Simulation summary

crystal, space group, case, theory, remark, result
GeSb₄Se₄, No. 164, -, "Meep, on r2SCAN+D4", -, WGP extinction ratio at 248 nm 19.2 dB; transmission of the wire grid at 248 nm 48 %
Ir₃B, No. 167, -, "Meep, on r2SCAN", -, WGP extinction ratio at 248 nm 33.5 dB; transmission of the wire grid at 248 nm 44 %
AgCdAlTeSe₂, No. 20, "gap: HSE06, wavelength: 248, period: 100, width: 30, height: 150", an index that was given by hand, with an index that was given by hand, WGP extinction ratio at 248 nm 52.7 dB; transmission of the wire grid at 248 nm 41 %; 248 nm refractive index (RI) of the film 2.74; k_film(248 nm) 1.54
Ti₃V₂O₁₁, No. 15, -, "Meep, on r2SCAN+U with the gap of HSE06", -, WGP extinction ratio at 248 nm 49.1 dB; transmission of the wire grid at 248 nm 40 %
CaPt3S4, Pm-3n, -, "Meep, on r2SCAN+rVV10", -, WGP extinction ratio at 248 nm 30.3 dB; transmission of the wire grid at 248 nm 45 %
GaAlO₂, No. 166, -, "Meep, on r2SCAN", -, WGP extinction ratio at 248 nm 9.2 dB; transmission of the wire grid at 248 nm 45 %
Ga₄OSe₄, No. 164, -, "Meep, on r2SCAN with the gap of HSE06", -, WGP extinction ratio at 248 nm 38.8 dB; transmission of the wire grid at 248 nm 39 %
Hg₂Nb₂O₇, No. 227, -, "Meep, on r2SCAN with the gap of HSE06", -, WGP extinction ratio at 248 nm 37.7 dB; transmission of the wire grid at 248 nm 27 %
Sc₂CO, No. 166, -, "Meep, on r2SCAN", -, WGP extinction ratio at 248 nm 37.1 dB; transmission of the wire grid at 248 nm 43 %
LaNi2B2C, I4/mmm, -, "Meep, on r2SCAN", -, WGP extinction ratio at 248 nm 24.0 dB; transmission of the wire grid at 248 nm 45 %
Cu₅Co₄AlO₁₀, No. 166, -, "Meep, on r2SCAN+U with the gap of HSE06", -, WGP extinction ratio at 248 nm 57.3 dB; transmission of the wire grid at 248 nm 40 %
Ta₃C, No. 71, -, "Meep, on r2SCAN", -, WGP extinction ratio at 248 nm 34.1 dB; transmission of the wire grid at 248 nm 44 %
Li₂BeSnTe₄, No. 82, "gap: HSE06, wavelength: 248, period: 100, width: 30, height: 180", "Meep, on r2SCAN+rVV10 with the gap of HSE06", -, WGP extinction ratio at 248 nm 58.8 dB; transmission of the wire grid at 248 nm 34 %
Ti₄V₃SbO₁₈, No. 1, "gap: HSE06, wavelength: 248, period: 100, width: 30, height: 150", "Meep, on r2SCAN with the gap of HSE06", -, WGP extinction ratio at 248 nm 47.4 dB; transmission of the wire grid at 248 nm 39 %
Sr₂Ca₂As₂O, No. 139, -, "Meep, on r2SCAN with the gap of HSE06", -, WGP extinction ratio at 248 nm 27.6 dB; transmission of the wire grid at 248 nm 46 %
Y₆Ga₂O, No. 14, -, "Meep, on r2SCAN", -, WGP extinction ratio at 248 nm 20.5 dB; transmission of the wire grid at 248 nm 43 %
AgBi₈Cu₇O₈Se₂S₆, No. 5, -, "Meep, on r2SCAN+rVV10 with the gap of HSE06", a lower bound, WGP extinction ratio at 248 nm 66.1 dB
Zr₃TiTa₁₆N₂₄, No. 149, -, "Meep, on r2SCAN", a lower bound, WGP extinction ratio at 248 nm 66.1 dB
Ti₆IrNbO₁₆, No. 12, "gap: HSE06, wavelength: 248, period: 100, width: 30, height: 150", "Meep, on r2SCAN with the gap of HSE06", -, WGP extinction ratio at 248 nm 38.8 dB; transmission of the wire grid at 248 nm 40 %
Ta₂WRu, No. 225, -, "Meep, on r2SCAN", -, WGP extinction ratio at 248 nm 35.0 dB; transmission of the wire grid at 248 nm 49 %
Pt₂HfS₄, No. 88, -, "Meep, on r2SCAN+rVV10 with the gap of HSE06", -, WGP extinction ratio at 248 nm 44.9 dB; transmission of the wire grid at 248 nm 35 %
Li₄Cd₂P₂Se, No. 164, -, "Meep, on r2SCAN+D4 with the gap of HSE06", -, WGP extinction ratio at 248 nm 42.1 dB; transmission of the wire grid at 248 nm 38 %
RbInTe2, I4/mcm, -, "Meep, on r2SCAN+rVV10 with the gap of HSE06", -, WGP extinction ratio at 248 nm 39.4 dB; transmission of the wire grid at 248 nm 42 %
Zn2ZrTiN4, Pc, -, "Meep, on r2SCAN with the gap of HSE06", -, WGP extinction ratio at 248 nm 39.6 dB; transmission of the wire grid at 248 nm 41 %